| formula | symmetry | case | theory | result |
|---|---|---|---|---|
| NaB6C | Amm2 | (001)-plane biaxial strain: +1% | PBEsol | effective mass of electrons 0.35 m_e |
| V4C3 | R-3m | - | vdW-DF-cx | DOS within ~0.2 eV of E_F 0.481 states/eV per atom |
| MgCd3S2Se2 | R3m | - | WC | theoretical bandgap energy 0.00 eV |
| V2GaC MAX phase | - | (0001)-plane biaxial strain: +1% | r2SCAN+D3(BJ)-ATM+SOC | DOS within ~0.2 eV of E_F 0.557 states/eV per atom; strain energy 2.311 meV atom⁻¹; ⟨σ_∥⟩ (tension positive) 3.220 GPa |